Computed values

Task: estimate the r2SCAN+rVV10 result for an isolated slab with 4 metal-atom layers built from bulk ferroelectric Pca21 Hf0.5Zr0.5O2 in the (101) orientation (polar axis c, Hf and Zr in alternate planes, with 1 × (F⁻ added on the positive face and O replaced by F on the negative face) per 37 Å² cell) (remark: not checked against measurements; the bare film is only metastable).
Answer: per-pair energy of placing charges on the bare film's surfaces by reaction with HF and elimination of H2O (negative means energetically favourable) -3.749 eV and ionization energy shift with respect to the bare film (referenced to the bulk band edge, average of both faces) 1.29 eV

Task: estimate the r2SCAN+rVV10 result for a freestanding (100)-oriented antipolar Pbca HfO2 thin film with a thickness of 6 cation layers (indexed on a 10.0 × 5.2 × 5.0 Å cell, with 2 HF taken up on each face per 26 Å² cell) (remark: not checked against measurements; the bare film is only metastable).
Answer: reaction energy per HF taken up by the bare film (negative if exothermic) -2.622 eV